Computed values

| formula | case | functional | remark | result |
|---|---|---|---|---|
| amorphous InGaZnO4 (cooled at 3 K/ps) | Zn atom (neighbours O at 1.91, 1.94, 2.09, 2.17 and 2.29 Å; nearest metal Ga at 2.95 Å; 4.87 Å from the defect) at an O vacancy holding one H (charge 0; as H on metal; the missing O was bonded to 1 In, 1 Ga and 2 Zn; nearest metals Ga at 1.8 Å, Zn at 2.1 Å, In at 2.4 Å, Zn at 2.5 Å and Ga at 3.5 Å) | LAK on r2SCAN geometries | not checked against measurements; a learned potential made the glass; it may ionize in a larger cell; the isotropic part lacks core polarization; this form is never the stable one in HSE06 | A$_{iso}$(⁶⁷Zn) 21.3 MHz; smallest-magnitude principal component of the zinc-67 hyperfine interaction 20.4 MHz; zinc-67 principal hyperfine parameter A of intermediate magnitude 20.6 MHz; principal ⁶⁷Zn HFCC (largest in magnitude) 22.8 MHz |
| Si(110), with one H on each top Si atom | reaction Si-H* + BuSH → Si-SBu* + H2 (BuSH = butanethiol), 1.25 nm² cell, gas at 10 Pa | transition-state theory on optB88-vdW//r2SCAN+rVV10 | r2SCAN+rVV10 missed its lab check on sticking probabilities; with estimated vibrations | base-10 logarithm of the per-site net rate in s⁻¹ at 150 °C, assuming no competing reactions -15.6; base-10 logarithm of the per-site net rate in s⁻¹ at 250 °C, assuming no competing reactions -12.7; base-10 logarithm of the per-site net rate in s⁻¹ at 350 °C, assuming no competing reactions -10.7; base-10 logarithm of the per-site net rate in s⁻¹ at 450 °C, assuming no competing reactions -9.3 |
| gas-phase reaction Zr(MeCp)Me3 → Zr(MeCp)Me2 + Me | - | a collision-limit estimate on ωB97M(2)//PBE0-D3(BJ) | not checked against measurements | log10 k$_∞$ (s⁻¹), upper bound, 200 °C -15.1; log10 k$_∞$ (s⁻¹), upper bound, 300 °C -9.2; log10 k$_∞$ (s⁻¹), upper bound, 400 °C -5.2 |
| dried amorphous SiO$_2$ with strained, exposed Si sites and 1.4 free OH/nm² | band of the antisymmetric Hf-Cl stretch of Cl bonded to Hf (2 modes per cell) at the reacting site after the step O-H* + HfCl4 → O-HfCl3* + HCl, 1.5 nm² cell | r2SCAN+rVV10 | not checked against measurements; one small patch, and a learned potential made the glass; the product may have lower forms | out-of-plane IR intensity per cell 57 km/mol |
| reaction Ru(tmm)(CO)3* + O* → Ru(CH2C(CH)CH2)(CO)3* + OH* on Ru(0001) precovered with 5.0 O per nm² | 1.59 nm² cell, tmm: trimethylenemethane | RPBE//rev-vdW-DF2 | the clean surface's cell may differ in width | ΔΔE_TS (covered − clean, each vs. gas phase) 1.44 eV |
| H$_2$ adsorbed on the Mo(110) surface precovered with 2.7 × 10^14 N(CH$_3$)$_2$/cm² | 1.12 nm² cell | r2SCAN+rVV10//rev-vdW-DF2 | the same calculation in rev-vdW-DF2 missed its lab check on clean surfaces; an adsorbed state may be short-lived | ΔE$_{ads}$ (negative for stable adsorption) -0.50 eV |